Calculated properties

## CoPt2Cu3 (Pmmm), +0.5% biaxial strain in the (001) plane
GGA-PBEsol results
remark: doubtful
MCA energy (positive for easy-axis anisotropy): 0.001 meV atom⁻¹
MAE density (easy axis if positive): 0.018 MJ/m³

## Ag2CdSnSTe3 (P1)
HSE results
volume: 31.6 Å³ per atom